With DFT (PBEsol), we obtain for the neutral point defect H_{i} in palladium (Pd) in Fm-3m, cubic (27-atom cell, chemical potentials of the pure elements) a formation energy of -0.28 eV. Calculations on the neutral point defect V_{Ta} (site 2 of 2) in ReS8Ta2W in Pmm2, orthorhombic (24-atom cell, chemical potentials of the pure elements) with PBE+D3(BJ) yield a formation energy of 7.33 eV. With SCAN, we obtain for the neutral point defect O_{i} in ordered HfGe0.5Si0.5O4 in I-4, tetragonal (24-atom cell, chemical potentials of the pure elements) (remark: doubtful: it includes the strain energy of another functional's geometry) a formation energy of 2.50 eV. Calculations on the neutral point defect Ga_{i} in ordered Ga0.75Al0.25As in Amm2, orthorhombic (32-atom cell, chemical potentials of the pure elements) with DFT-LDA (remark: doubtful: it includes the strain energy of another functional's geometry) yield a formation energy of 2.84 eV. Calculations on the neutral point defect V_{O} (next to 2 Hf) in ordered Hf0.5Zr0.5O2 in P-4m2, tetragonal (24-atom cell, chemical potentials of the pure elements) with MACE-MPA-0+D3(BJ) (machine-learned potential) yield a formation energy of 6.10 eV. With SCAN, we obtain for the neutral point defect H_{i} in B2 HgLi (32-atom supercell, Li-rich conditions) (remark: doubtful: it includes the strain energy of another functional's geometry) a formation energy of 0.51 eV. With MACE-MPA-0 (machine-learned potential), we obtain for a neutral H interstitial in Fe in I4/mmm (32-atom cell, from the pure elements) (remark: doubtful) a formation energy of 0.14 eV. Calculations on the neutral point defect V_{Sb} in ordered GaP0.5Sb0.5 in P-4m2, tetragonal (32-atom supercell at +1% equibiaxial strain parallel to (001), pure elements as reservoirs) with PET-OMAD-S (machine-learned potential) yield a formation energy of 2.04 eV. With PET-MAD-S 1.6 (machine-learned potential), we obtain for a neutral N vacancy in WN in P-3m1 (36-atom cell, W-rich) a formation energy of 0.93 eV. With DFT (PBE), we obtain for the neutral point defect V_{S} (next to 3 Hg and 1 Mg) in ordered Mg0.5Hg0.5S in R3m, rhombohedral (28-atom cell, chemical potentials of the pure elements) a formation energy of 1.45 eV. Calculations on a neutral vanadium-on-Cr antisite (6-fold site) in a sheet of Cr2SSeTe4V (27-atom cell, chemical potentials of the pure elements) with DFT (r2SCAN) (remark: not the ground state; doubtful: it includes the strain energy of another functional's geometry) yield a formation energy of -0.65 eV. Calculations on the neutral point defect Al_{i} in Al5InSb6 in C222, orthorhombic (24-atom cell, chemical potentials of the pure elements) with PBE+D3(BJ) (remark: doubtful: it includes the strain energy of another functional's geometry) yield a formation energy of 2.20 eV. With DFT (r2SCAN), we obtain for the neutral point defect In_{Sb} (site 2 of 7) in GaIn6Sb7 in R3m, rhombohedral (42-atom cell, chemical potentials of the pure elements) (remark: doubtful: it includes the strain energy of another functional's geometry) a formation energy of 1.50 eV. With DFT-LDA, we obtain for the neutral point defect V_{Si} (site 3 of 7) in CGe6Si7 in R3m, rhombohedral (42-atom cell, chemical potentials of the pure elements) (remark: doubtful: it includes the strain energy of another functional's geometry) a formation energy of 0.89 eV. Calculations on a neutral N vacancy in ZnGeN2 in R-3m (28-atom cell, from the pure elements) with MACE-MPA-0 (machine-learned potential) yield a formation energy of 1.41 eV. Calculations on the neutral point defect V_{S} (site 1 of 3) in ordered WSe1.25S0.75 in Cm, monoclinic (24-atom cell, chemical potentials of the pure elements) with DFT-LDA (remark: doubtful: it includes the strain energy of another functional's geometry) yield a formation energy of 4.01 eV. With DFT (PBEsol), we obtain for a neutral Te vacancy in CdZnSeTe in P3m1 (36-atom cell, from the pure elements) a formation energy of 2.96 eV. With SevenNet-l3i5+D3(BJ) (machine-learned potential), we obtain for the neutral point defect V_{Zn} in rhombohedral indium zinc sulfide (28-atom cell, chemical potentials of the pure elements) a formation energy of 4.02 eV. With LAK, we obtain for the neutral point defect V_{Te} in Hf3S2Se3Te in P3m1, trigonal (36-atom cell, chemical potentials of the pure elements) (remark: doubtful: it includes the strain energy of another functional's geometry) a formation energy of 2.25 eV. Calculations on the neutral point defect V_{Zn} (site 2 of 2) in CdS3Zn2 in R3, rhombohedral (24-atom cell, chemical potentials of the pure elements) with DFT (PBE) yield a formation energy of 4.05 eV. Calculations on a neutral H interstitial in GeSb2Se2Te2 in R3m (28-atom cell, from the pure elements) with r²SCAN+rVV10 yield a formation energy of 0.70 eV. With DFT (r2SCAN), we obtain for a neutral O interstitial in NbWS4 in P-6m2 (24-atom cell, from the pure elements) (remark: doubtful: it includes the strain energy of another functional's geometry) a formation energy of -0.02 eV. With PET-OMat-S+D3(BJ) (machine-learned potential), we obtain for the neutral point defect V_{Ga} (site 2 of 3) in ordered Ga0.5Al0.5N in Cm, monoclinic (24-atom cell, chemical potentials of the pure elements) a formation energy of 7.64 eV. With DFT-LDA, we obtain for the neutral point defect H_{i} in ε-zirconium(II) hydride (24-atom supercell, H-rich conditions) (remark: doubtful: it includes the strain energy of another functional's geometry) a formation energy of 0.08 eV. Calculations on the neutral point defect V_{Ti} (site 2 of 2) in C2SiTi4Zn in P-6m2, hexagonal (32-atom cell, chemical potentials of the pure elements) with MACE-MPA-0 (machine-learned potential) yield a formation energy of 4.16 eV. With DFT (PBEsol), we obtain for the neutral point defect V_{Sn} in C6Si5Sn in P3m1, trigonal (48-atom cell, chemical potentials of the pure elements) a formation energy of 4.01 eV. Calculations on the neutral point defect S_{Mo} (site 2 of 2) in Mo3S8Sn in P-6m2, hexagonal (36-atom cell, chemical potentials of the pure elements) with PBE+D3(BJ) yield a formation energy of 5.17 eV. With PET-OMAD-S (machine-learned potential), we obtain for a neutral Pt vacancy in PtPdGeSi in Pmc21 (32-atom cell, from the pure elements) a formation energy of 1.49 eV. With DFT (PBEsol), we obtain for a neutral Si-on-W antisite in W2MoSi6 in Fmmm (27-atom cell, from the pure elements) a formation energy of 4.48 eV. With MACE-MPA-0 (machine-learned potential), we obtain for the neutral point defect H_{i} in C6GeSi5 in P3m1, trigonal (48-atom cell, chemical potentials of the pure elements) a formation energy of 1.76 eV. With MACE-MPA-0 (machine-learned potential), we obtain for a neutral Al vacancy (site 1 of 3) in ZnAl6 in R-3m (28-atom cell, Al-rich) a formation energy of 0.59 eV. Calculations on the neutral point defect Se_{Sn} in HfSSe3Sn in P3m1, trigonal (24-atom cell, chemical potentials of the pure elements) with SCAN (remark: doubtful: it includes the strain energy of another functional's geometry) yield a formation energy of 1.95 eV.